DFT results

According to r2SCAN on r2SCAN+rVV10 geometries, an O atom (bonded to H and C) of intact adsorbed HCOOH on (111)-oriented bixbyite In2O3 with a bare surface (areal coverage of 0.56 per square nanometer) (remark: at best metastable, as a reacted form is lower; a bond of the surface opens) has a Bader atomic charge q(O) in the electronic ground state of -1.19 e, a Bader charge on core-ionised O, counting the hole's positive charge of -0.75 e and an extra electrons in the adsorbate's Bader volumes with the core hole relative to the ground state (overestimate of charge transfer) of 0.28. According to HSE06, a Ca–F defect pair (Ca_{Y}–F_{O}) in cubic yttrium oxide (Ia-3, No. 206) (charge -1, spin 1/2, on the Y site with 6 O at a mean 2.28 Å, about C1 symmetry, nucleus: Y with 6 O at 2.24 to 2.38 Å, 3.82 Å from the atom with the most spin) (remark: hardly checked against measurements for such a metal; the orbital term is left out, and may be large; the isotropic part lacks core polarization) has a smallest-magnitude principal value of the ⁸⁹Y hyperfine tensor of -20.7 MHz, a ⁸⁹Y HFC principal value (middle in magnitude) of -21.9 MHz and a largest-magnitude principal value of the ⁸⁹Y hyperfine tensor of -29.6 MHz. At the r2SCAN+rVV10 level, a single Ta adatom at a B step (with a triangular microfacet) of Os(0001) (remark: this method missed its lab check on metal adatoms) shows an E_ads(step foot) relative to the gas-phase atom (negative = exothermic) of -8.836 eV. According to r2SCAN, a Sr–H defect pair (Sr_{Hf}–H_{i}) in m-hafnium oxide (charge -1, atom: O with 1 H at 0.97 Å, 2 Hf at 2.10 to 2.20 Å, 1 Sr at 2.35 Å and 1 O at 2.54 Å, 1.0 Å from the defect) has a ground-state q_Bader(O) of -1.34 e and an O Bader charge variation ΔQ with respect to the perfect lattice of -0.05 e. According to RPBE at r2SCAN's lattice, a C–Se defect pair (C_{P}–Se_{P}) in zinc-blende indium phosphide (charge 0, Cs symmetry, local vibrational mode: the 2nd highest of 3) has a harmonic vibrational frequency (64-site supercell, single k-point) of 532 cm-1. At the r2SCAN with half a core hole level, an O atom (neighbours Ga at 1.89 Å (which has 5 O), In at 2.11 Å (5 O), In at 2.14 Å (5 O), In at 2.36 Å (6 O)) in amorphous In-Ga oxide (In:Ga = 1:2) (defect-free, quenched sample 4, 1 eV broadening, energy scale calibrated to ZnO's measured peak) (remark: such values missed their lab check; a learned potential made the glass) shows a X-ray absorption peak energy Ep (O K edge, 5th of 5 peaks) of 545.2 eV. At the PBEsol ΔSCF on r2SCAN+rVV10 geometries level, a C atom (bonded to H and 2 C, and to 2 W of the surface) of intact adsorbed Mo(C6H6)2 on bare W(110) (coverage 0.88 per nm²) (remark: its lab check passed, but had no case like this; partly dissociated, with a bond stretched by over 18%) shows an EB(C 1s) (EF = 0, calibrated to one experimental line) of 284.58 eV. At the r2SCAN on HSE06 geometries level, Mg on Al's site next to Si on Al's site in theta-Al2O3 (C2/m) (charge +1, spin 1/2, on the Al site with 4 O at a mean 1.77 Å and the Al site with 6 O at a mean 1.93 Å, about C1 symmetry, nucleus: O with 3 Al at 1.77 to 1.88 Å, 2.6 Å from the atom with the most spin) (remark: HSE06, which gave the structure, may spread the hole too far; in a test radical the isotropic part was over 25% off the all-electron value) shows a Fermi contact hyperfine coupling a_iso of ¹⁷O of -15.4 MHz and a ¹⁷O dipolar hyperfine coupling T (A∥ = a_iso + 2T) of -13.8 MHz. According to rev-vdW-DF2//r2SCAN+rVV10, the reaction HCl(g) → Cl* + H* (dissociative adsorption; Cl goes to the Al rest atom and H to the Al adatom) at an adatom and the nearest rest atom (bare Al and bare Al) on clean AlN(0001)-2×2 with Al adatoms (1.00 nm² cell) (remark: not checked against measurements) has a reaction energy from separated reactants to product of -2.87 eV. According to PBEsol, F interstitial at the (111) twin boundary in MnP-type NiSi (solute concentration at the boundary of 1 atom/1.14 nm²) (remark: not checked against measurements) has an E_seg at the most stable site, relative to a bulk NiSi interstitial site (negative = bound) of -1.85 eV. At the r2SCAN level, P on Te's site next to interstitial H in zinc-blende CdTe (F-43m) (charge 0, C3v symmetry, atom: the defect's H, with 1 P as neighbours) (remark: the structure may be metastable in r2SCAN) shows a largest eigenvalue of the on-site force-constant matrix (all other atoms held fixed) of 18.8 eV/Å², a second-largest eigenvalue of the single-atom Hessian (all other atoms frozen) of 0.87 eV/Å², a smallest eigenvalue of the on-site force-constant matrix with all other atoms held fixed of 0.87 eV/Å² and a harmonic ZPE(H) − ZPE(D) of 58 meV. At the PBEsol on rescaled r2SCAN geometries level, a free-standing 0.73 nm thick (100) film of PtAl (P213) (6 atomic layers, both faces Al/Pt-terminated and cut 0.92 Å above the next Al/Pt layer, with 4.2 H atoms/nm² adsorbed in an ordered layer on the top face, 300 K, current along the less conductive in-plane <100> axis) (remark: not checked against measurements) shows a ballistic conductance per unit width of 3.09 G₀/nm, an area-specific ballistic conductance G_bal/A of 0.328 ×10¹⁵ S/m², a specific ballistic conductance (G/A) divided by its bulk value of 1.57, a ratio of electrical conductivity to that of the bulk for a common constant relaxation time of 1.37 and a fraction of the adsorbate-free film's ballistic conductance along the same lattice direction of 0.684. According to harmonic transition-state theory on RPBE//rev-vdW-DF2, the reaction Al(CH3CH(CH2)CH3)3* → Al(CH3CH(CH2)CH3)2* + CH3CH(CH2)CH3* on Al-terminated RuAl(100) precovered with 1.9 acac per nm² (1.61 nm² cell, acac: acetylacetonate) (remark: the barrier may be too high, as the path starts above the reactants' lowest state; only an estimate, as no saddle converged; may be too fast, as any rise to the separated fragments isn't counted; the reactant is unbound in this method, so this means little) has a log10 of the forward rate constant in s⁻¹ at 200 °C of 4.5, a log10 of the forward rate constant in s⁻¹ at 300 °C of 5.9 and a log10 of the forward rate constant in s⁻¹ at 400 °C of 6.8. At the r2SCAN+rVV10 level, the band of the Ga-O stretch of O bonded to Ga and Si (mixed with the Si-O stretch of O bonded to Ga and Si; one mode per cell) at the reacting site before the step O-SiH3* + H2O → O-SiH2(OH)* + H2 (earlier: SiH3(NiPr2) binds at O-H and loses NiPr2 as HNiPr2) on a-InGaZnO4 surface at a coverage of 6.9 OH/nm² (supercell cross-section 1.2 nm²) (remark: such values missed their lab check in r2SCAN+rVV10; one small patch, and a learned potential made the glass) shows a band position (harmonic approximation) of 519 cm-1 and a harmonic frequency with H replaced by D of 477 cm-1. At the r2SCAN-D4/SMD//B3LYP-D4 level, Ga-Sb bond oxidation in an aqueous medium with Br2 as the oxidizing agent (GaSb represented by a Ga(OH)2(H2O)-SbH2 cluster) (microsolvated by 3 additional H2O, c(etchant) = 1 mol/L, oxidation in multiple steps) (remark: this method missed its lab check; in ωB97M-V/SMD it lies below a neighboring minimum, so is no barrier from that side; includes the metal's uptake of water; the metal may hold too few waters) shows a free energy of the third transition state (Ga-Sb bond breaking) with respect to the isolated reactants at 25 °C of -209.7 kJ mol⁻¹. According to PBEsol on HSE06 geometries, a Pt atom occupying a Ga lattice site (Pt_{Ga}) in wurtzite gallium nitride (charge -1, spin 1, about C3v symmetry, nucleus: N with 3 Ga at 1.90 to 1.91 Å and 1 Pt at 2.18 Å, 2.18 Å from the atom with the most spin, mean of 3 alike) has an isotropic ¹⁴N hfcc of 13.5 MHz, a nitrogen-14 anisotropic hyperfine parameter (A∥ − a)/2 of 4.24 MHz, a CQ(¹⁴N) of 0.72 MHz and a spin-up minus spin-down electron count in the atom's Voronoi cell of 0.199 electrons. At the optB88-vdW//rev-vdW-DF2 level, the reaction Ir(cod)(Cp)* → Ir(cod)* + (Cp)* on Ir(111) precovered with 5.6 NH per nm² (1.61 nm² cell, cod: 1,5-cyclooctadiene) (remark: the same calculation in rev-vdW-DF2 missed its lab check on clean surfaces' barriers; the layer has a lower arrangement that the search missed; the search may have missed a lower arrangement of the layer; the saddle is mainly another motion than the bond's breaking) shows a reaction barrier measured from the adsorbed reactant of 1.73 eV and a saddle-point energy with respect to the gaseous reactant of 0.50 eV. At the r2SCAN+rVV10+SOC level, an adatom of Zn on free-standing monolayer 2H-MoS2 (remark: such values missed their lab check) shows a charge-state transition level (+1/0) referenced to the VBM of 0.31 eV, a charge-state transition level (+1/0) under the CBM of 1.42 eV and a vacuum-aligned ε(+1/0) of -5.81 eV. According to rev-vdW-DF2, Cl elimination from adsorbed Si2Cl6 to adsorbed SiCl2SiCl3 on Si-terminated IrSi(011) (lattice axes b < a < c) carrying 10.2 P/nm² (cell cross-section 1.57 nm^2) (remark: not checked against measurements; the surface itself rearranges; the layer rearranges into a higher form than its reference, and a lower one may exist; an adsorbed state may be short-lived) has a ΔrE for separately adsorbed species of 0.23 eV. At the r2SCAN level, a P–vacancy defect pair (P_{Ge}–V_{Ge}) in diamond-cubic germanium (Fd-3m, No. 227) (lowest-energy configuration for each charge state) (remark: the spin is unsure) shows a charge-state transition level (0/-1) referenced to the VBM of 0.05 eV, a pressure dependence of the (0/-1) level above EV, d(ET − EV)/dP of 0 meV/GPa and a d(EC − ET)/dp, 0/-1 level of 46 meV/GPa. According to HSE06, Al on Hf's site next to Al on Hf's site in HfZrO4 (Pc) (polar orthorhombic phase, Hf and Zr in alternate (001) planes, charge -1, spin 1/2, about C1 symmetry, nucleus: Zr with 7 O at 2.03 to 2.33 Å, 2.22 Å from the atom with the most spin) (remark: this charge is never the stable one; the isotropic part is numerically unsure by about 3 MHz; the isotropic part lacks core polarization) has a smallest-magnitude principal value of the ⁹¹Zr hyperfine tensor of 4.74 MHz, a zirconium-91 principal hyperfine coupling (intermediate in magnitude) of 6.15 MHz and a ⁹¹Zr principal hyperfine coupling constant of largest magnitude of 6.65 MHz. According to HSE06, a Mg–Si defect pair (Mg_{Si}–Si_{N}) in β-silicon nitride (charge 0, spin 1/2, on the N site with 3 Si at a mean 1.73 Å, about Cs symmetry, nucleus: N with 3 Si at 1.75 to 1.87 Å and 1 Mg at 2.18 Å, 3.17 Å from the atom with the most spin) has a site-projected net spin of p character (PAW sphere) of 0.006 electrons. According to DD-RSH-CAM, a P atom occupying a Ga lattice site (P_{Ga}) in zinc-blende gallium arsenide (remark: unreliable, as a larger cell changes the relaxation energy greatly) has a Franck–Condon shift for electron capture at charge +2 of 0.22 eV. At the HSE06 level, a C–Li defect pair (C_{Si}–Li_{i}) in α-quartz silica (lowest-energy configuration for each charge state) (remark: not checked against measurements) shows a P_min (q = -1, EF at VBM), lowest principal value of the elastic dipole tensor Pij (P > 0 for expansion) of -6.7 eV, an elastic dipole P_mid (intermediate eigenvalue, positive for outward expansion of the crystal), charge -1, EF = VBM of 6.3 eV and a largest principal elastic dipole component, q = -1, Fermi level referenced to and set at the VBM (positive sign for lattice dilation) of 10.6 eV.